{"formula": "CCN* dissociation into CN* and C* on the Si-terminated IrSi(011) surface (lattice parameters b < a < c)", "xc": "RPBE//rev-vdW-DF2", "remark": "not checked against measurements", "Δ_rE for separately adsorbed species [eV]": 0.61}
{"formula": "amorphous HfO2 with 6.7 OH per nm²", "case": "reaction O-H* + HfCp2Cl2 → O-Hf(C5H5)Cl2* + CpH (HfCp2Cl2 = dichlorobis(cyclopentadienyl)hafnium) at a full inhibitor layer of bis(dimethylamino)dimethylsilane (bound by SiMe2(NMe2)2 + H* → SiC4H12N* + C2H7N; 1.7 per nm²), 1.19 nm² cell, gas at 10 Pa", "xc": "transition-state theory on optB88-vdW//r²SCAN+rVV10", "remark": "not checked against measurements; from a constrained structure, not a true saddle; includes a rearrangement of the surface; one patch of a glass that a learned potential made; with estimated vibrations", "common logarithm of the net per-site reaction rate in s⁻¹ at 150 °C, competition from other reactions ignored": -22.1, "common logarithm of the net per-site reaction rate in s⁻¹ at 250 °C, competition from other reactions ignored": -18.3, "common logarithm of the net per-site reaction rate in s⁻¹ at 350 °C, competition from other reactions ignored": -15.7}
{"formula": "non-crystalline InGaZnO4 with 6.9 surface OH groups per square nanometer", "case": "reaction [C6H6N]* + Hf(NMe2)4 → NMe2* + [C6H6N]Hf(NMe2)3 (Hf(NMe2)4 = tetrakis(dimethylamido)hafnium) at a full inhibitor layer of aniline (bound by aniline + OH* → C6H6N* + H2O; 4.3 per nm²), less one molecule per cell,, 10 Pa gas pressure, 1.16 nm² cell", "xc": "transition-state theory on rev-vdW-DF2//r²SCAN+rVV10", "remark": "not checked against measurements; may be too low, as electrons probably enter the slab's coarsely sampled conduction band; one patch of a glass that a learned potential made; the slab has a lower form; with estimated vibrations", "log10(k/s⁻¹) from the adsorbed state at 250 °C": -16.7}
{"formula": "gaseous LaH(vinyl)2", "case": "name: hydridodivinyllanthanum", "xc": "binary-encounter-Bethe (BEB) theory on Hartree-Fock orbitals with an ωB97M-V threshold", "remark": "not checked against measurements; Hartree-Fock's electronic state may differ from DFT's", "peak value of the total electron ionisation cross-section Q_ion [Å²]": 16.4, "electron impact energy at maximum σ_ion [eV]": 66}
{"formula": "Ge (germanium)", "sg": "Fd-3m, #227", "case": "undissociated screw dislocation, Burgers vector 1/2⟨110⟩, line along ⟨110⟩, core structure: shuffle set, in the middle of a six-membered ring, dipole array with cores 19 Å apart", "xc": "dielectric-dependent r²SCAN hybrid on r²SCAN geometries", "remark": "the same calculation in r2SCAN missed its lab check; the cell has little or no gap, so it may not be converged; an electronic state is unsure; the lowest core is split in two, so its energy depends on the cell", "E_core − E_core(lowest structure in r2SCAN) [eV/Å]": 0.209}
{"formula": "Zn0.67Mg0.33O constrained to the flat-layered hexagonal structure and containing 4.17% Na on a cation basis plus compensating V_O on 2.08% of the O sublattice", "case": "stress-free, Zn30Mg16Na2O47 SQS supercell, one configuration", "xc": "r2SCAN meta-GGA", "remark": "not checked against measurements", "unit-cell dimension a [Å]": 3.469, "lattice constant c [Å]": 4.337}
{"formula": "free-standing Al2O3(001) (θ parent phase, C2/m, thickness of 2 cation layers)", "case": "pristine surface, indexed using lattice parameters 11.8, 2.9 and 5.6 Å", "xc": "PBEsol on r²SCAN+rVV10 geometries", "remark": "not checked against measurements; the film left that phase as it relaxed, and what it became depends on the search", "surface excess energy per unit area relative to the parent crystal, averaged over both sides [J/m²]": 1.142, "energy relative to the bulk α (corundum, R-3c) phase [meV per cation]": 704.0, "absolute electrostatic potential energy difference between the vacuum regions on either side of the slab [eV]": 0.00}
{"formula": "polar orthorhombic (Pca21) Hf0.5Zr0.5O2 with Mg on 3.12% of the cation sites and compensating vacancies on 1.56% of the O sites", "case": "(001) film at -2% biaxial strain, one quasi-random Zr16Hf15MgO63 cell, lowest unconstrained path found for polarization reversal in 32 formula units", "xc": "r²SCAN+rVV10", "volume per cation site (TS) [Å^3]": 32.64, "computed energy band gap (at the transition state) [eV]": 4.19}
{"formula": "SiC (silicon carbide)", "sg": "P6_3mc, #186", "case": "one C atom replacing one Si atom at the (5,3)-type triple Shockley SF on (0001), 4H, Zhdanov sequence towards the Si face, q = 0", "xc": "PBEsol on rescaled r²SCAN geometries (VASP)", "remark": "not checked against measurements", "stacking-fault segregation energy (site closest to the fault plane, bulk k-site reference, negative if favorable) [eV]": 0.023, "segregation energy E_seg from the bulk cubic (k) site to the most favourable site near the fault (negative for binding) [eV]": -0.010}
{"formula": "non-crystalline SiO2 with 4.1 surface OH groups per square nanometer", "case": "reaction [C2H3O2]* + Ru(dmbd)(CO)3 → [C2H3O2]Ru(dmbd)(CO)2* + CO (Ru(dmbd)(CO)3 = tricarbonyl(2,3-dimethylbutadiene)ruthenium) at a full inhibitor layer of acetic acid (bound by AcOH + OH* → C2H3O2* + H2O; 3.4 per nm²), less one molecule per cell,, 10 Pa gas pressure, 1.45 nm² cell", "xc": "transition-state theory on rev-vdW-DF2//r²SCAN+rVV10", "remark": "not checked against measurements; an unconfirmed saddle; one patch of a glass that a learned potential made; the slab has a lower form; with estimated vibrations", "Arrhenius activation energy referenced to the adsorbed state at 250 °C [eV]": 1.70, "log10(k/s⁻¹) from the adsorbed state at 250 °C": -2.4, "log k_b (base 10, backward reaction, s⁻¹) at 250 °C": 9.1, "log10 of the reactive sticking coefficient at 250 °C": -15.7}
{"formula": "clean Ru(0001)", "case": "N atom (in C6H18N3Si; bonded to 2 C and Si) of reacted SiH(NMe2)3 (split into C6H18N3Si (on Ru) and H (on Ru)), adsorption density 0.99 nm⁻²", "xc": "r²SCAN ΔSCF on r²SCAN+rVV10 geometries", "remark": "its lab check passed, but had no case like this; other products may be lower; the hole is probably overscreened in this small cell", "Fermi-referenced N 1s XPS binding energy calibrated to a single measured peak [eV]": 398.42}
{"formula": "one Li adatom on free-standing 1L 1H-MoS2 with one substitutional Nb (Nb_Mo)", "case": "initial adsorption site, periodic layer of 81 atoms per supercell", "xc": "r²SCAN+rVV10", "E_HOMO vs. vacuum level on the side with the atom [eV]": -5.68, "lowest unoccupied level relative to vacuum on the atom side [eV]": -3.91}
{"formula": "In-substituted wurtzite AlN (8.33% of all cation sites) with substitution limited to every second c-plane cation layer", "case": "no external stress, supercell composition Al44In4N48, one polar domain", "xc": "DFT-LDA", "remark": "the same calculation in r2SCAN+rVV10 missed its lab check", "d33 piezoelectric coefficient [pm/V]": 5.7, "d31 piezoelectric coefficient [pm/V]": -2.5, "d15 piezoelectric coefficient [pm/V]": -3.6, "substrate-clamped piezoelectric response d33,f along c [pm/V]": 4.20}
{"formula": "rutile SnO2", "sg": "P42/mnm", "case": "Ta on Sn's site, charge +1, no free-carrier scattering, 1e20 defects/cm³, averaged over directions", "xc": "PBEsol (partly with r²SCAN force constants) + T-matrix and Boltzmann transport", "remark": "the same calculation in r2SCAN missed its lab check on dopants that give free carriers; the defect's scattering is probably a little low", "lattice thermal conductivity κ_L at room temperature for a boundary mean free path of 20 nm [W/mK]": 9.57, "lattice thermal conductivity κ_L at room temperature for a boundary mean free path of 100 nm [W/mK]": 16.7, "lattice thermal conductivity κ_L at room temperature for a boundary mean free path of 1000 nm [W/mK]": 24.6}
{"formula": "wet chemical oxidation of the Ge-Sn bond in GeSn (cluster model Ge(OH)3-SnH3) by aqueous H2O2", "case": "3 extra explicit H2O, [etchant] = 1 M, multistep oxidation, not the lowest path found", "xc": "PBE0-D3(BJ)/SMD//B3LYP-D4", "remark": "this method missed its lab check", "ΔG‡ at 25 °C (maximum rise in G from the reactants or any prior minimum) [kJ/mol]": 124.1}
{"formula": "a-Si:H with 10 at.% H (H12Si108 model)", "case": "reaction Si-Si + NH3 → Si-NH2 + H-Si of one molecule with one Si-Si bond, cleaving one typical 2.36 Å bond, attacked Si 4-fold and leaving Si 4-fold coordinated by Si, angles to the bond at the leaving atom 88°, 102° and 111°", "xc": "r²SCAN+rVV10", "remark": "this method missed its lab check on reaction energies; a learned potential made the glass; other bonds change too; some cells of the glass have a lower form; the search may have missed a lower form", "Δ_rG at 25 °C and gas partial pressures of 1 bar each [eV]": 2.62, "Δ_rG at 400 °C and gas partial pressures of 1 bar each [eV]": 3.25, "Δ_rG at 900 °C and gas partial pressures of 1 bar each [eV]": 4.02}